Calculated properties

Crystal, Symmetry, Method, States at the Fermi level [per eV per atom]
NiPtSb4, P2/m, DFT (r2SCAN), 0.33
W3ScB4, Pmm2, DFT (r2SCAN), 0.21